Formula; Symmetry; System; Functional; ΔE_f [eV/atom]; experimental value
silicon nitride imide; #176; -; r2SCAN+rVV10; -1.07; -
yttrium dititanate; #12; -; r²SCAN; -3.61; Y2Ti2O7 (Fd-3m): formation enthalpy = -3874 kJ/mol (298 K)
Cu₂TaO₃; #13; -; r²SCAN; -1.87; -
LaBi₂ScO₆; #107; -; r2SCAN+rVV10; -2.53; -
CoPdZn₂; #225; -; PBEsol; -0.24; -
Ba₃Zn₃N₄; #12; -; r²SCAN; -0.36; -
Y₂ZrTe₅; #12; -; r2SCAN+rVV10; -1.39; -
Pt₂Au₂IrO₅; #31; without spin polarization; r²SCAN; -0.53; -